DFT results

trigonal In4Ga2Se5S (#156) was studied in r2SCAN+D3(BJ), where its electron effective mass equals 0.14 electron masses.